First-principles data

Q: What does r2SCAN ΔSCF on r2SCAN+rVV10 geometries give for a Zr atom (in ClZr; bonded to Cl, and to 3 O of the surface) of the adsorbed product of the step O-H* + (O)2ZrCl2* → (O)3ZrCl* + HCl (earlier: ZrCl4 binds at O-H and loses Cl as HCl, then the grafted group loses Cl as HCl to another O-H) on am-SiO₂ with a surface OH concentration of 4.1 per nm² (surface concentration Γ = 0.69 nm⁻²) (remark: its lab check passed, but had no case like this; one small patch, and a learned potential made the glass; the surface is metastable, as it has a lower form; its calibration, in a metal, may not carry over; the product may have lower forms; less sure for a transition metal in a compound)?
A: The core-level Zr 3d5/2 binding energy (from the vacuum level of the adsorbate-free surface, calibrated to one measured line) is 188.50 eV.